Calculated properties

Crystal  Symmetry  Method  Result
CsYHgF6  Imma  r²SCAN  avg. Bader vol. (Cs) 41.5 Å^3; avg. Bader vol. (Y) 12.3 Å^3; avg. Bader vol. (Hg) 19.0 Å^3; avg. Bader vol. (F) 17.8 Å^3
MnPS$_{4}$  No. 12  HSE06  calculated VBM–CBM gap 0.00 eV
CaNi$_{2}$In$_{3}$  No. 63  r²SCAN  energy width ΔE of the hyperbolic window 0.00 eV; average imaginary part of the interband relative permittivity (800–2500 nm) 32
ScPd$_{9}$Cu$_{2}$  No. 123  r²SCAN  Sc 3d PDOS at E$_{F}$ (states/eV/Sc atom) 0.21; Pd 4d PDOS at E$_{F}$ (states/eV/Pd atom) 0.95; Cu 3d PDOS at E$_{F}$ (states/eV/Cu atom) 0.14
Sr3DyRhO6  R-3c  r²SCAN  m$_{e}$* 5.10 m_0
Rb2GeF6  P-3m1  r²SCAN  magnitude of C$_{Q}$(Ge) 4.32 MHz; highest zero-field quadrupole resonance frequency of the Ge nuclei 0.720 MHz; electric field gradient V$_{zz}$ at F 13.3 ×10²¹ V/m²; asymmetry parameter η of the F EFG tensor 0.08
Pd$_{5}$Pt$_{6}$Sb  No. 71  r²SCAN  avg. Bader vol. (Pd) 14.2 Å^3; avg. Bader vol. (Pt) 16.6 Å^3; avg. Bader vol. (Sb) 14.8 Å^3
copper germanium sulphide  No. 157  r²SCAN  volume 18.5 Å³ per atom